Calculated properties

Within ωB97M-V//ωB97X-D3(BJ), the gas-phase dissociative electron attachment e⁻ + TiCl3(OH) → TiCl3 + OH⁻ (remark: not checked against measurements) is found to have a thermochemical threshold Eth(0 K) of 2.48 eV.
Within CCSD(T)//ωB97X-D3(BJ), the gas-phase dissociative ionization e⁻ + iPrOH → OiPr⁺ (rearranged) + H + 2 e⁻ (parent molecule: isopropanol) is found to have a thermochemical threshold Eth(0 K) of 10.16 eV.
the gas-phase dissociative ionization e⁻ + Al(NEtMe)3 → Al(NEtMe)2⁺ + NEtMe + 2 e⁻ was studied in PBE0-D3(BJ)//ωB97X-D3(BJ) (remark: not checked against measurements), where its thermochemical threshold Eth(0 K) equals 9.36 eV.
Within r²SCAN-D4//ωB97X-D3(BJ), the gas-phase ion-pair formation e⁻ + InMe2(O2CH) → InMe(O2CH)⁺ + CH3⁻ + e⁻ (remark: not checked against measurements) is found to have a thermochemical threshold Eth(0 K) of 9.48 eV.